DFT results

Calculations on Ba$_2$SrB$_2$O$_6$ (space group R$\bar{3}$m, #166) with AM05 yield a mean electron effective mass of 0.54 electron masses.

With LDA, we obtain for HfSe$_2$Br$_2$ (space group C2/m, #12) a mean electron effective mass of 0.50 electron masses.

With PBEsol, we obtain for SrBiS2Cl (space group C2/m) a mean electron effective mass of 0.35 electron masses.

With optB86b-vdW, we obtain for Be2Mg2SeTe3 (space group R3m) a mean electron effective mass of 0.38 electron masses.

With r2SCAN, we obtain for Ca$_2$InPN$_4$ (space group Pmn2$_1$, #31) a mean electron effective mass of 0.28 electron masses.

Calculations on ordered AlP$_{0.5}$As$_{0.5}$ (space group R$\bar{3}$m, #166) with r2SCAN yield a mean electron effective mass of 0.22 electron masses.

With r2SCAN, we obtain for La$_2$B$_2$O$_4$SeS (space group Cm, #8) (remark: doubtful) a mean electron effective mass of 3.78 electron masses.

With PBEsol, we obtain for Ba2Sr2As2O (space group I4/mmm) a mean electron effective mass of 0.17 electron masses.

With PBEsol, we obtain for Ag3SF (space group R3) a mean electron effective mass of 0.30 electron masses.

With r2SCAN, we obtain for BaInGeH (space group P3m1, #156) a mean electron effective mass of 0.05 electron masses.

With MS1, we obtain for Sc$_3$InS$_6$ (space group R3, #146) a mean electron effective mass of 0.82 electron masses.

With HISS, we obtain for Sr$_2$InO$_3$F (space group P4/nmm, #129) a mean electron effective mass of 0.39 electron masses.

With PBEsol, we obtain for Ag6TaNbS8 (space group P-4m2) (remark: doubtful) a mean electron effective mass of 0.52 electron masses.

With r²SCAN+D3(BJ), we obtain for YScNb$_2$O$_8$ (space group P2, #3) (remark: doubtful) a mean electron effective mass of 2.44 electron masses.

With PBEsol, we obtain for Rb2PdO2 (space group Cmc21) a mean electron effective mass of 1.98 electron masses.

Calculations on BaSrBi$_2$S$_5$ (space group Cm, #8) with PBEsol yield a mean electron effective mass of 0.35 electron masses.

With LDA, we obtain for K2H2S (space group C2/c) a mean electron effective mass of 0.58 electron masses.

With r2SCAN, we obtain for Pb$_5$Mg$_2$S$_5$Se$_2$ (space group R3m, #160) a mean electron effective mass of 0.31 electron masses.

With PBEsol, we obtain for LiCuHfBr$_6$ (space group R3, #146) (remark: doubtful) a mean electron effective mass of 1.50 electron masses.

Calculations on AgMgInSe$_3$ (space group Cm, #8) with AK13 yield a mean electron effective mass of 0.29 electron masses.

Calculations on Ca$_2$InO$_3$Cl (space group P4/nmm, #129) with vdW-DF-C09 yield a mean electron effective mass of 0.39 electron masses.

Calculations on CaBeSi (space group F$\bar{4}$3m, #216) with r2SCAN yield a mean electron effective mass of 0.39 electron masses.

With r2SCAN, we obtain for Mg$_4$GeSe$_3$S$_2$ (space group Cm, #8) a mean electron effective mass of 0.14 electron masses.

With BEEF-vdW, we obtain for BiSbTi$_4$O$_{11}$ (space group Cm, #8) a mean electron effective mass of 1.65 electron masses.

With r2SCAN, we obtain for Al4GaNPAs3 (space group Cm) a mean electron effective mass of 0.17 electron masses.

Calculations on Mg$_2$HgZnSe$_4$ (space group Pmm2, #25) with r²SCAN+D3(BJ) yield a mean electron effective mass of 0.15 electron masses.

Calculations on Ba$_2$Al$_3$InO$_8$ (space group P3, #143) with r2SCAN yield a mean electron effective mass of 0.49 electron masses.

With LDA, we obtain for Rb$_2$CdI$_3$Cl (space group Immm, #71) a mean electron effective mass of 0.42 electron masses.

Calculations on Pb$_2$HgSSe$_2$ (space group P3m1, #156) with LDA yield a mean electron effective mass of 0.11 electron masses.

Calculations on zinc molybdate (space group I4$_1$/a, #88) with LAK yield a mean electron effective mass of 1.11 electron masses.

Calculations on BaSrHgSb2 (space group Cmc21) with MS-B86bl (remark: doubtful: the gap is so narrow that the bands may be inverted) yield a mean electron effective mass of 0.09 electron masses.

Calculations on Al4BP5 (space group R3m) with LDA yield a mean electron effective mass of 0.34 electron masses.